Computed values

bare Ir(111) slab, S atom (bonded to 3 Ir of the surface) of adsorbed atomic S, coverage 0.98 per nm² by r2SCAN ΔSCF on r2SCAN+rVV10 geometries → EB(S 2p3/2) (EF = 0, calibrated to one experimental line) 162.00 eV
zinc-blende ZnS(110), with one H2S for each top Zn, a third of them split into SH and H, surface S atom (bonded to 3 Zn, and to Hf of the adsorbate; 1.7 Å below the adsorbate-free surface's top heavy atom) beside the adsorbed product of the step S-H* + HfCl4 → S-HfCl3* + HCl, coverage 0.82 per nm² by r2SCAN ΔSCF on r2SCAN+rVV10 geometries (remark: its lab check passed, but had no case like this; the surface is metastable, as it has a lower form; the product may have lower forms) → EB(S 2p3/2) (adsorbate-free surface E_vac = 0, calibrated to one experimental line) 166.55 eV, S 2p3/2 binding energy shift relative to the substrate peak 0.18 eV, initial-state contribution to the S 2p3/2 core-level shift relative to the substrate peak 0.12 eV, final-state term of ΔEB(S 2p3/2) relative to the substrate peak 0.06 eV
amorphous SiO2 with 4.1 OH per nm², S atom (in CH3O3S; bonded to 3 O and C) of the adsorbed product of the step OH* + MeSO3H → O3SMe* + H2O, coverage 0.69 per nm² by HSE06 ΔSCF on r2SCAN+rVV10 geometries (remark: its lab check passed, but had no case like this; one small patch, and a learned potential made the glass; the surface is metastable, as it has a lower form; the product may have lower forms) → EB(S 2p3/2) (adsorbate-free surface E_vac = 0, calibrated to one experimental line) 175.13 eV
bare Cu(111), S atom (bonded to 3 O and C) of intact adsorbed MeSO3H, coverage 1.14 per nm² by r2SCAN ΔSCF on r2SCAN+rVV10 geometries (remark: its lab check passed, but had no case like this) → EB(S 2p3/2) (EF = 0, calibrated to one experimental line) 168.60 eV
bare Mo(110), S atom (bonded to H and C, and to 2 Mo of the surface) of intact adsorbed PhSH, coverage 0.89 per nm² by r2SCAN ΔSCF on r2SCAN+rVV10 geometries (remark: its lab check passed, but had no case like this; at best metastable, as a reacted form is lower) → EB(S 2p3/2) (EF = 0, calibrated to one experimental line) 164.13 eV
clean (110)-oriented RuAl surface, S atom (in C2H5S; bonded to C, and to 2 Ru of the surface) of reacted EtSH (split into C2H5S (on Ru) and H (on Ru)), coverage 1.00 per nm² by r2SCAN ΔSCF on r2SCAN+rVV10 geometries (remark: its lab check passed, but had no case like this; other products may be lower) → EB(S 2p3/2) (EF = 0, calibrated to one experimental line) 162.23 eV
bare (0001) surface of α-Al₂O₃, S atom (bonded to H and C, and to Al of the surface) of intact adsorbed MeSH, coverage 0.73 per nm² by PBEsol ΔSCF on r2SCAN+rVV10 geometries (remark: its lab check passed, but had no case like this) → EB(S 2p3/2) (adsorbate-free surface E_vac = 0, calibrated to one experimental line) 170.13 eV
Ru(0001) slab with an ordered (2×2) overlayer of O adatoms in threefold hcp positions (¼ monolayer), S atom (in SH; bonded to H, and to 3 Ru of the surface) of the adsorbed product of the step H2S → SH* + H* (H2S dissociates at a bond to H), coverage 0.99 per nm² by RPBE ΔSCF on r2SCAN+rVV10 geometries (remark: the product may have lower forms) → EB(S 2p3/2) (EF = 0, calibrated to one experimental line) 162.54 eV